Computed values

r2SCAN+rVV10 run on initially bare AlN(10-10), after adsorbing 4.3 Cl per nm², 0.93 nm² cell (remark: a rebuilt layer, which a real surface needn't reach) finished: broken back-bond count per simulation cell = 4
PBE0-D3(BJ)//ωB97X-D3(BJ) run on the gas-phase abstraction SiH(CH3)3 + H → Si(CH3)3 + H2 (remark: the same calculation in ωB97M-V missed its lab check on activation energies; a lower saddle may exist) finished: ΔH‡(298 K) relative to separated reactants on the doublet surface = -4.2 kJ mol⁻¹
r2SCAN+rVV10 run on CF3COOH adsorbed on amorphous SiO2 with 4.1 F per nm², coverage 0.69 per nm², intact (remark: one small patch, and a learned potential made the glass; the surface is metastable, as it has a lower form) finished: E_def,surf = 0.04 eV, deformation energy of the adsorbate = 0.04 eV, ΔE_int of the deformed adsorbate and slab = -0.71 eV, non-local van der Waals contribution to the adsorption energy = -0.37 eV
DFT-PBEsol run on substitutional N on the O site in the TiN(001)/m-ZrO₂(010)/TiN(001) MIM stack, O-rich by 5.5 per nm², 0.7 Å from the electrode's outer plane at interface 1, at a site bonded to 1 Ti + 2 Zr, 9.2×10¹³ per cm² (remark: one site in one model; the defect moves or rebonds away from this site; includes another atom's leaving its site; includes a wider rearrangement of the stack; not checked against measurements) finished: defect formation energy at the electrode Fermi level, referenced to N₂ and O₂ molecules = 2.82 eV
DD-RSH-CAM run on ZnTe (F-43m), W on Zn's site finished: minimum W–Te interatomic distance in charge state +2 = 2.63 Å, W displacement from the ideal lattice site, charge state +2 = 0.08 Å, minimum W–Te interatomic distance in charge state +1 = 2.66 Å, W displacement from the ideal lattice site, charge state +1 = 0.12 Å, minimum W–Te interatomic distance in charge state 0 = 2.69 Å, W displacement from the ideal lattice site, charge state 0 = 0.03 Å
transition-state theory on optB88-vdW//r2SCAN+rVV10 (no better than guessing on published processes) run on bare TiN(100) surface versus an amorphous SiO₂ surface with 4.1 OH per nm², initial uptake of MoO2Br2 after the inhibitor butanethiol (100 Pa; a layer with a one-molecule gap in each cell wherever it stays), precursor at 10 Pa (remark: r2SCAN+rVV10 missed its lab check on sticking probabilities; first steps on ideal surfaces, not a film's selectivity; one patch of a glass that a learned potential made; the limits are for a further step that takes 1 s or no time; the slab has a lower form; this approach missed its lab check on selectivity; uptake on TiN(100) is rough) finished: lower limit of log10 of the uptake rate on TiN(100) over that on SiO₂ at 250 °C = -3.7, lower limit of log10 of the uptake rate on TiN(100) over that on SiO₂ at 400 °C = -2.8, lower limit of log10 of the uptake rate on TiN(100) over that on SiO₂ at 550 °C = -2.8, upper limit of lg(R_TiN(100)/R_SiO₂) at T = 250 °C = -0.8, upper limit of lg(R_TiN(100)/R_SiO₂) at T = 400 °C = -0.6, upper limit of lg(R_TiN(100)/R_SiO₂) at T = 550 °C = -1.0
LC-ωPBE-D3(BJ)/SMD//B3LYP-D4 run on aqueous reaction H2O + Si(OH)3(OSiF2(OSi(OH)3)) → Si(OH)4 + Si(OH)3(OSiF2(OH)), undissociated molecules at 1 mol/L in pure water, no explicit solvent (remark: checked against only a few measurements) finished: G(products) − G(reactants) at 25 °C = 6.0 kJ mol⁻¹
LAK ΔSCF on r2SCAN geometries run on low-density non-crystalline InGaZnO₄ (mass density 5.53 g/cm³), Zn atom (neighbours O at 1.92, 2.03 and 2.06 Å; H at 1.66 Å; nearest metal Ga at 2.94 Å; 1.66 Å from the defect) at an O vacancy holding one H (charge +1; as H on metal; the missing O was bonded to 1 Ga and 2 Zn; nearest metals Ga at 1.7 Å, Zn at 2.0 Å, Ga at 3.0 Å, Zn at 3.1 Å and Ga at 3.7 Å) (remark: not checked against measurements; a learned potential made the glass; without the cell's charged background, about 0.2 eV higher per unit of positive charge) finished: Zn 2p chemical shift in binding energy, referenced to the average of all Zn sites in the defect-free film = 0.81 eV